According to HSE06, the (010) surface of Ba2Sr2Ca3 (P-1) (17.0 Å film) (remark: doubtful: it includes the strain energy of another functional's geometry) has a surface energy σ of 0.41 J m-2. At the r2SCAN+SOC level, a (110)-oriented surface of AuZnGe (F-43m, cubic) (8.6 Å thick film) (remark: doubtful: it includes the strain energy of another functional's geometry) shows a surface energy σ of 0.86 J m-2. At the WC level, the (100) surface of Rh2CoSn (I4/mmm) (8.0 Å film) (remark: doubtful: it includes the strain energy of another functional's geometry) shows a surface energy σ of 2.02 J m-2. At the HSE06 level, a (10-10)-oriented surface of Ba2YS3 (P-3m1, trigonal) (14.4 Å thick film) (remark: doubtful: it includes the strain energy of another functional's geometry) shows a surface energy σ of 0.66 J m-2. At the PBEsol level, a (101)-oriented surface of MgZr2As2 (P4/mbm, tetragonal) (12.8 Å thick film) shows a surface energy σ of 1.67 J m-2. At the HSE06 level, a (100)-oriented surface of SrMgAgSn2 (I-4m2, tetragonal) (9.2 Å thick film) (remark: doubtful: it includes the strain energy of another functional's geometry) shows a surface energy σ of 0.80 J m-2. At the HSEsol+SOC level, a (100)-oriented surface of RbMgSb (P4/nmm, tetragonal) (7.3 Å thick film) (remark: doubtful: it includes the strain energy of another functional's geometry) shows a surface energy σ of 0.47 J m-2. According to HSE06, a (001)-oriented surface of YGe (I41/amd, tetragonal) (16.0 Å thick film) (remark: doubtful: it includes the strain energy of another functional's geometry) has a surface energy σ of 0.97 J m-2.